K3Mg2ZnAs3O12 (space group C2) / PBEsol+D3(BJ) (remark: doubtful: it includes the strain energy of another functional's geometry) / KMgAsO4–KZnAsO4 mixing energy (I-4 endmembers as reference) -0.657 meV per atom